DFT results

PBE run on HfZrMo4 (space group F-43m), -3% uniaxial strain along [001] finished: density = 10.00 g/cm³, mean distance to the nearest neighbour = 2.798 Å, shortest distance from Hf to its first shell of neighbours = 3.075 Å, longest distance from Hf to its first shell of neighbours = 3.279 Å, mean transverse strain = 1.151 %
PBE run on molybdenum platinum selenide MoPtSe4 (space group Cmmm, no. 65) finished: density = 7.513 g/cm³, mean distance to the nearest neighbour = 2.519 Å, lattice constant a = 8.212 Å, lattice constant b = 8.302 Å, lattice constant c = 3.936 Å, mean distance from the Pt site to its 6 nearest neighbours = 2.543 Å
PBE run on calcium beryllium oxide CaBe3O4 (space group P-62c, no. 190) finished: density = 2.725 g/cm³, mean distance to the nearest neighbour = 1.689 Å, lattice constant a = 4.581 Å, lattice constant c = 8.792 Å, mean distance from the Ca site to its 17 nearest neighbours = 2.829 Å
PBEsol run on TiSi3O8 (space group P3m1, no. 156) finished: density = 1.918 g/cm³, mean distance to the nearest neighbour = 1.630 Å, lattice constant a = 5.381 Å, lattice constant c = 8.979 Å, mean distance from the Ti site to its 4 nearest neighbours = 1.780 Å